When the (100) face of Sr₈Ag intermetallic (I4/mmm) (6.8 Å thick) is calculated with TM, the density of states within about 0.2 eV of the Fermi level is 1.353 states/eV per atom.